Calculated properties

crystal	symmetry	functional	volume [Å³ per atom]
Fe-Ni-Sn compound Fe2NiSn3	Cmmm	PET-OMat-S (machine-learned potential)	18